crystal	symmetry	case	theory	theoretical E_gap [eV]
AgH₄GaO₄	No. 10	at a pressure of 1 GPa	HSE06@PBE	2.67
Na₃V₆N₁₁	No. 100	(100)-plane biaxial strain: +3.6%, cell clamped out of plane	r2SCAN0	2.31
TaVS₅	No. 107	at a pressure of 2 GPa	optB88-vdW	0.00
Si₅C₃Ge₂	No. 156	-	PBEsol	0.00